DFT results

gas-phase dissociation GeH3Et → GeH3 + C2H5 / ωB97M-V//ωB97X-D3(BJ) (remark: not checked against measurements) / bond dissociation energy at 0 K: 3.14 eV
amorphous phase of Nb2O5, reaction Nb-O + H2O → Nb-OH + H-O of one molecule with one Nb-O bond, at a typical Nb–O–Nb linkage of 151°, breaking bond 1.91 Å, target Nb bonded to 5 O, leaving O to 2 Nb / transition-state theory on r2SCAN+rVV10 (remark: not checked against measurements; a learned potential made the glass; other bonds change too; may be several orders of magnitude too high; the search is unsure in glasses with a metal; the attacked bond doesn't fully break; no tunnelling or back reaction) / log10 of the rate per bond in s⁻¹ (in equilibrium with the gas at 1 bar, 25 °C): -10.5
gaseous Co(OMe)2⁺, quintet, cation of: dimethoxocobalt / ωB97X-D3(BJ) / Hirshfeld charge on the Co atom: 0.86 e / Hirshfeld charge on each methoxo ligand: 0.07 e / Hirshfeld spin population on the Co atom: 2.93 / Hirshfeld spin population on each methoxo ligand: 0.53
cyclo[C(CH2CH3)CH2CH2CH2CH2CH] adsorbed on Ru(10-15) / optB88-vdW//rev-vdW-DF2 (remark: the same calculation in rev-vdW-DF2 missed its lab check) / adsorption energy (negative if bound): -2.06 eV / formation energy (against CH4(g) and H2(g)): 4.26 eV
amorphous InGaO_x (In/Ga = 1/5), In atom (bonded to 5 O; 3.53 Å from the defect) at an O vacancy (charge +2; the missing O was bonded to 4 Ga; nearest metals Ga at 2.2 Å, Ga at 2.2 Å, Ga at 2.5 Å, Ga at 2.7 Å and Ga at 3.5 Å) / r2SCAN meta-GGA (remark: such values missed their lab check, which had only other elements; a learned potential made the glass) / quadrupole coupling C_Q of ¹¹⁵In: 283 MHz / field-gradient asymmetry η: 0.41
Langmuir–Hinshelwood reaction of N2H4* with Br* yielding NH2NH* and HBr* on N-terminated epsilon-TaN(10-11) / rev-vdW-DF2 / N-H distance in the transition state (breaking bond): 2.68 Å / H-Br distance in the transition state (forming bond): 1.50 Å / magnitude of the transition state's imaginary frequency (rigid slab): 93 cm-1 / net Bader charge on the adsorbate in the transition state: -0.63 e / zero-point correction to the forward barrier: -0.21 eV
tetragonal molybdenum disilicide (MoSi2) (#139), free-standing wire, 1.26 nm across and running along [110],, wire stoichiometry Mo14Si28, 42 atoms in the 1D unit cell / PBEsol on rescaled r2SCAN geometries (remark: not checked against measurements) / excess energy over the bulk crystal (0 K): 0.700 eV/atom / excess energy per nominal surface area (0 K): 2.65 J/m²
cubic gallium(III) arsenide (GaAs) (#216), H_i at the 90° As-core Shockley partial, Burgers vector 1/6⟨112⟩, line along ⟨110⟩, glide plane (111), core structure: glide set, with the double-period reconstruction, one defect per 16.0 Å of line / HSE06 on r2SCAN geometries (remark: not checked against measurements; includes the potential of a charged line, which depends on the cell) / transition level above the bulk valence band (-1/-3, at the core): 0.97 eV
reaction Mo(C6H6)* → Mo(cyclo[CCHCHCHCHCH])* + H* on Si-terminated Mo3Si(110) / r2SCAN+rVV10//rev-vdW-DF2 (remark: the same calculation in rev-vdW-DF2 missed its lab check) / activation barrier from the adsorbed reactant: 1.75 eV
bare, unpassivated (110) RuAl, surface Al atom (bonded to 6 Ru and 3 Al, and to S of the adsorbate; level with the adsorbate-free surface's top heavy atom) beside adsorbed atomic S, adsorbate coverage of 1.00 per nm² / PBEsol ΔSCF on r2SCAN+rVV10 geometries (remark: its lab check passed, but had no case like this) / core-level Al 2p3/2 binding-energy shift (relative to the substrate's own line): 0.56 eV
reactant complex of the gas-phase reaction MoH2Cp2 + Si(OH)(NH2)3 → MoH(OSi(NH2)3)Cp2 + H2, singlet; second reactant: a molecular model of a silanol on nitride; surface modeled: silicon nitride / PW6B95-D3(BJ)//ωB97X-D3(BJ) (remark: not checked against measurements) / enthalpy at 298 K relative to the separated reactants: -35.6 kJ/mol
ZrO2:La,Ga (antipolar Pbca, La = 3.12% of cations, Ga = 3.12% of cations, compensating V_O = 1.56% of O sites), fully relaxed Zr30LaGaO63 supercell, one special quasi-random structure / DFT (PBEsol) (remark: not checked against measurements) / shortest edge of the pseudocubic cell: 5.026 Å / middle edge of the pseudocubic cell: 5.084 Å / longest edge of the pseudocubic cell: 5.246 Å
wurtzite GaN with Li on 12.5% of the cation sites and P on 12.5% of the cation sites, stress-free, one quasi-random Ga36Li6P6N48 cell / DFT (PBEsol) (remark: not checked against measurements) / longitudinal sound speed along c at open circuit: 7.35 km/s
wurtzite GaN with 16.7% B on the cation sublattice, (0001) layer biaxially strained by +3%, one Ga40B8N48 quasirandom cell, no configurational averaging / r2SCAN meta-GGA (remark: the same calculation in r2SCAN+rVV10 missed its lab check) / optical permittivity perpendicular to c: 5.60 / optical permittivity along c: 5.51
monoclinic hafnia, interstitial iridium (Ir_{i}), spin magnetic moments of 1 and 0 μB in charge states +4 and +3, respectively / DD-r2SCAN (remark: an unsure charge correction; the host also self-traps holes; such barriers missed their lab check, and real ones can be far lower) / classical capture barrier from the configuration-coordinate curves (hole capture at charge +3): 0.03 eV / Marcus capture barrier (hole capture at charge +3): 0.03 eV
orthorhombic disilicon dinitride oxide (Si2N2O) (#36), oxygen vacancy defect (VO), charge -1, spin 1/2, about C1 symmetry, nucleus: Si with 1 O at 1.64 Å and 3 N at 1.72 to 1.74 Å, 3.18 Å from the atom with the most spin / PBEsol on HSE06 geometries (remark: the isotropic part lacks core polarization) / isotropic ²⁹Si hyperfine coupling a: -69.8 MHz / axial ²⁹Si hyperfine coupling b (A∥ = a + 2b): -2.15 MHz
a-InGaZnO4 (cooling rate 3 K/ps), O atom (bonded to 2 In and 1 Ga; to 3 In and 1 Ga without the defect; 3.06 Å from the defect) at interstitial H (charge +1; as a hydroxyl; nearest metals Ga at 2.4 Å, In at 2.6 Å, Zn at 2.7 Å, Zn at 2.7 Å and Ga at 2.9 Å) / LAK on r2SCAN geometries (remark: such values missed their lab check; a learned potential made the glass) / quadrupole coupling C_Q of ¹⁷O: 5.40 MHz
transfer of one chlorine atom from ScCl3* to the surface, leaving ScCl2*, on Al/Sc-terminated Al3Sc(111) with Sc preadsorbed at an areal density of 10.3 nm⁻², slab area 1.16 × 10⁻¹⁴ cm² per cell / r2SCAN+rVV10//rev-vdW-DF2 (remark: the same calculation in rev-vdW-DF2 missed its lab check on clean surfaces' barriers) / energy of the transition state relative to the gas-phase reactant: -4.11 eV / energy of the transition state less that on the clean surface, both relative to the gas: -1.72 eV
hexagonal rhenium (Re) (#194), (0001) ESF / RPBE on r2SCAN geometries (remark: not checked against measurements) / fault energy: 337 mJ/m²
hydroxylated anatase TiO2(001) surface (4.7 terminal OH/nm²), C atom (in C6H19N2Si, which has no bond to the surface; bonded to 3 H and N; C-N 1.49 Å; one of 3 alike) of reacted SiMe2(NMe2)2 (turned into C6H19N2Si (with H from the slab, with no bond to the surface)), adsorbate coverage of 0.78 per nm² / PBEsol ΔSCF on r2SCAN+rVV10 geometries (remark: not checked against measurements; the real surface's full reconstruction is left out; other products may be lower) / core-level C 1s binding-energy shift (relative to C bonded to 3 H and N in gaseous SiMe2(NMe2)2): 0.89 eV
reaction W((CH3)3CN)2* + O* → W(CH3C(CH2)(CH3)N)((CH3)3CN)* + OH* on W(110) / r2SCAN+rVV10//rev-vdW-DF2 (remark: this method puts whole depositions too far uphill; a ligand is bound by another atom than usual) / reaction energy (each species adsorbed separately): 0.33 eV
SiO2(101) (α-cristobalite, single SiOH: 4.9 nm⁻²), surface O atom (bonded to H and Si, and to Ru of the adsorbate; 0.1 Å above the adsorbate-free surface's top heavy atom) beside the adsorbed product of the step O-Ru(C5H5)* + N2H4 → O-Ru(NHNH2)* + CpH (earlier: RuCp2 binds at O-H and loses Cp as CpH), adsorbate coverage of 0.61 per nm² / r2SCAN+rVV10 (remark: the product may have lower forms) / bond length O-H: 0.96 Å / bond length O-Si: 1.67 Å / bond length O-Ru (to the adsorbate): 2.21 Å
polar orthorhombic (Pca21) ZrO2 with Y on 6.25% of the cation sites, Ga on 6.25% of the cation sites and compensating vacancies on 3.12% of the O sites, stress-free, one quasi-random Zr28Y2Ga2O62 cell, single domain, axis 1 the long one and 3 along the polarization as counted from fluorite / HSE06 hybrid DFT (remark: not checked against measurements; the polar phase is strongly distorted) / piezoelectric constant d31: -0.1 pm/V / piezoelectric constant d32: -2.6 pm/V / piezoelectric constant d15: -1.2 pm/V / piezoelectric constant d24: 10.8 pm/V
gas-phase dissociative ionization e⁻ + InMe(NEtMe) → In(NEtMe) + CH3⁺ + 2 e⁻ / CCSD(T)//ωB97X-D3(BJ) (remark: not checked against measurements) / thermochemical threshold energy at 0 K: 10.55 eV
CuAl (C2/m), randomly placed Al vacancies, 3.0 per 100 lattice sites, or 6% of the Al sites / LDA on PBEsol geometries / density of states at the Fermi level: 0.21 states/(eV atom)
Si(100)-(2×1), with one Cl on each dimer atom, etch step (*Si)SiCl3 → *SiCl + SiCl2(g) (SiCl2 leaving; once the site has reacted with 2 Cl2), 1.18 nm² cell / ωB97M-V//r2SCAN+rVV10 (remark: not checked against measurements; includes the strain of a crowded layer) / reaction energy (to the adsorbed products, before desorption): 0.57 eV
In-Ga-Zn oxide (amorphous, 2:2:1 metal atomic ratio), Zn atom (bonded to 6 O at 1.99 to 2.37 Å), no defects, quench #3 / HSE06 on r2SCAN geometries (remark: such values missed their lab check; a learned potential made the glass) / quadrupole coupling C_Q of ⁶⁷Zn: 19.1 MHz
gaseous Ru(PhEt)(cod), name: (1,5-cyclooctadiene)(ethylbenzene)ruthenium / ωB97M-V without VV10//ωB97X-D3(BJ) (remark: not checked against measurements) / mean static electronic polarizability: 30.8 Å³
isolated Au⁰–Au⁰ atom pair, Φ = V/VC, with VC the bare-nucleus Coulomb repulsion, lowest electronic state found / scalar-relativistic r2SCAN (remark: not checked against measurements) / screening function (1 Å apart): 0.00401 / screening function (1.1 Å apart): 0.00282 / screening function (1.2 Å apart): 0.00199 / screening function (1.3 Å apart): 0.00140 / screening function (1.4 Å apart): 0.000960 / screening function (1.5 Å apart): 0.000650
amorphous Si3N4 with 4.3 NH2 and 4.3 NH per 100 Å² of surface, reaction N-H* + Ru(EtCp)2 → N-Ru(EtCp)* + EtCpH (Ru(EtCp)2 = bis(ethylcyclopentadienyl)ruthenium) at a full inhibitor layer of pivalic acid (bound by tBuCOOH + NH2* → C5H9O2* + NH3; 3.4 per nm²), less one molecule per cell,, 1.16 nm² of surface per supercell / rev-vdW-DF2//r2SCAN+rVV10 (remark: not checked against measurements; a higher saddle may lie on the way; its edge-sharing tetrahedra may be unusually reactive; one patch of a glass that a learned potential made; the slab has a lower form) / transition-state energy (relative to the separated reactants): 3.46 eV / activation barrier (from the adsorbed state): 4.20 eV / shift of the transition-state energy by the inhibitor (inhibited less uninhibited surface, each at its best site): 1.84 eV
P-4m2 Si3Ge with 1.9×10²⁰ Al atoms/cm³ occupying 1.56% of the Ge positions, ordered alloy, periodically repeated neutral dopants, lattice constants fixed at the undoped r2SCAN values, no SOC / TASK on r2SCAN geometries (remark: the same calculation in HSE06 missed its lab check) / optical effective mass (undoped host with as many holes in rigid bands): 0.286 m_e / unscreened plasma energy (undoped host with as many holes in rigid bands): 0.952 eV
cubic iridium (Ir) (#225), H atoms dispersed at random in the lattice interstices, N_defects/N_sites = 12.0/100 / DFT (PBEsol) / density of states at the Fermi level: 0.83 states/(eV atom)